compound & symmetry & method & result \\
\hline
K4UPu3O12 & Immm & r2SCAN shifted to the HSE06 gap & index of refraction for a-polarized light (589 nm) 2.52; refractive index n along [010] at λ = 589 nm 2.52; refractive index n in the crystallographic c direction at λ = 589 nm 2.59 \\
CaYIrO6 & P-31c & r2SCAN & principal component of the electric field gradient at the calcium site 0.88 ×10²¹ V/m²; η$_{Q}$(Ca) 0.00; Ca NQCC (absolute value) 0.867 MHz; position of the highest-frequency peak in the calcium NQR spectrum 0.186 MHz; principal component of the electric field gradient at the yttrium site 6.19 ×10²¹ V/m²; η$_{Q}$(Y) 0.00 \\